DFT results

compound	symmetry	theory	long-wavelength limit of the optical refractive index n_∞	ion-clamped dielectric constant	optical constant n at 589 nm	Δn(λ → ∞)	birefringence at 589 nm	Abbe no.
Bi1 O6 Sb1 Sn1	P-31c	r²SCAN shifted to the HSE06 gap	2.10	4.39	2.16	0.023	0.018	23